{"formula": "Zr", "sg": "Fm-3m", "case": "(111) surface", "xc": "r²SCAN", "work function [eV]": 4.33, "experimental value": "Zr (P63/mmc): work function 4.1 eV (thermionic emission)"}
{"formula": "Zr₄O", "sg": "R3̄, #148", "case": "(21̄1̄3) face", "xc": "r2SCAN+rVV10", "work function [eV]": 3.70}
{"formula": "Sc₂TaC₃", "sg": "Immm, #71", "case": "(114) face", "xc": "r²SCAN", "work function [eV]": 3.37}
{"formula": "Sc₂Co₅B₄", "sg": "Pbam, #55", "case": "(110) face", "xc": "r²SCAN", "work function [eV]": 4.06}
{"formula": "TaNiP", "sg": "Pnma, #62", "case": "(210) face, nonmagnetic calculation", "xc": "r²SCAN", "work function [eV]": 4.43}
{"formula": "EuLu₂O₄", "sg": "Pnma, #62", "case": "(001) face", "xc": "r²SCAN", "work function [eV]": 2.94}
{"formula": "CaRh₂Sn", "sg": "Fm3̄m, #225", "case": "(110) face", "xc": "r²SCAN", "work function [eV]": 3.52}
{"formula": "Ti₅N₂", "sg": "C2/c, #15", "case": "(111̄) face", "xc": "r2SCAN+rVV10", "work function [eV]": 3.47}
{"formula": "MnRh₅Zn₆", "sg": "Immm, #71", "case": "(112) face", "xc": "r²SCAN", "work function [eV]": 4.27}
{"formula": "RbZr₄S₈", "sg": "R3̄m, #166", "case": "(0001) face", "xc": "r²SCAN", "work function [eV]": 2.67}
{"formula": "PdAu", "sg": "I4₁/amd, #141", "case": "(111) face", "xc": "r²SCAN", "work function [eV]": 5.14}
{"formula": "Nb4WSi3", "sg": "I4/mcm", "case": "(112) surface", "xc": "r²SCAN", "work function [eV]": 3.85}
{"formula": "RhAu₈", "sg": "I4/mmm, #139", "case": "(100) face", "xc": "r2SCAN+rVV10", "work function [eV]": 5.14}
{"formula": "Fe₄CoIn₂", "sg": "R3̄m, #166", "case": "(101̄4) face", "xc": "r²SCAN", "work function [eV]": 4.16}
{"formula": "Zr₂NbB₆", "sg": "P6/mmm, #191", "case": "(112̄6) face", "xc": "r²SCAN", "work function [eV]": 3.99}
{"formula": "Mg₂Ag₅Ga₃", "sg": "P4/mmm, #123", "case": "(110) face", "xc": "r²SCAN", "work function [eV]": 4.27}